First-principles data

When marcasite-type RuP2 is calculated with r²SCAN+rVV10, the modulus of rigidity (Hill average) is 154.4 GPa, the Young's modulus (Voigt–Reuss–Hill average) is 370.3 GPa, the Hill-averaged Poisson ratio is 0.199, the polycrystalline longitudinal sound velocity is 8.124 km s⁻¹ and the v_t (polycrystal) is 4.979 km s⁻¹.

When Si5Ge7 (Cm) is calculated with HSE03 (remark: doubtful: the step to a band edge, which was taken from another method's bands, may not hold here), the theoretical minimum direct energy gap is 0.683 eV.

We ran GGA-PBE on In4Ga2P3As3 (Cm) and found that its directionally averaged hole effective mass (harmonic mean) is 0.090 m₀.

When InGaTeSe (P2/m) (at 1 GPa) is calculated with GGA-PBE, the density of states within about 0.4 eV of the Fermi energy is 0.387 states/eV per atom.

When Na2TaNbO6 (Fm-3m) is calculated with r²SCAN, the formation energy per atom is -2.8 eV per atom.

When Sr2HfPbO6 (I4/m) is calculated with DFT-LDA, the ρ is 8.012 g cm⁻³, the mean nearest-neighbor separation is 2.155 Å, the lattice constant a is 5.716 Å, the c is 8.333 Å and the average of the 6 shortest interatomic distances from the Pb site is 2.133 Å.

We ran GGA-PBEsol on MgSnO3 (R3c) (5 GPa) and found that its mean atomic volume is 11 Å³/atom.

When Sn3SiGe4 (P3m1) is calculated with optB88-vdW (remark: doubtful: it includes the strain energy of another functional's geometry), the formation energy per atom is 0.1 eV per atom.

We ran HSE on SiGe (P-6m2) (0.5 GPa) (remark: doubtful: the step to a band edge, which was taken from another method's bands, may not hold here) and found that its theoretical VBM–CBM gap is 0.7 eV. As measured, Si0.5Ge0.5 (alloy, amorphous) has an optical gap of 1.45 eV (film, hydrogenated a-Si,Ge:H, about 50 at.% Ge, glow discharge, Tauc plot).

When KLiSnN2 (P-4m2) (+1% biaxial strain in the (100) plane, other dimensions held) is calculated with PET-OMat-S (machine-learned potential), the total energy per atom referenced to zero strain is 1.326 meV per atom and the mean biaxial stress (tension positive) is 1.177 GPa.

When In2Al3Sb5 (R3m) is calculated with r²SCAN+D3(BJ) (remark: doubtful), the electron effective mass is 0.09 m₀.

When Fe3CoPt4Ni4 (Pmm2) is calculated with GGA-PBE, the lattice constant a is 3.726 Å, the b is 3.762 Å, the c is 11.07 Å, the ρ is 13.29 g cm⁻³ and the mean nearest-neighbor separation is 2.572 Å.